When the recoil ejection of AlF2 from the surface of reconstructed F-terminated amorphous Al2O3 (single trajectory, E_recoil = 22.45 eV, AlF2 with its bridging ligands kicked collectively along the outward normal, 4 Al–O + 2 F–Al bonds to the surface, Al depth 2.99 Å below the top atom, cell area 1.11 nm², 0 K) is calculated with r²SCAN molecular dynamics (remark: a learned potential made the glass), the restoring force on the AlF2 group at t = 6.69 fs is 6.16 eV/Å, the restoring force on the AlF2 group at t = 13.68 fs is 6.47 eV/Å, the restoring force on the AlF2 group at t = 20.86 fs is 5.09 eV/Å, the restoring force on the AlF2 group at t = 29.38 fs is 3.66 eV/Å, the restoring force on the AlF2 group at t = 37.49 fs is 3.02 eV/Å and the restoring force on the AlF2 group at t = 47.6 fs is 3.07 eV/Å.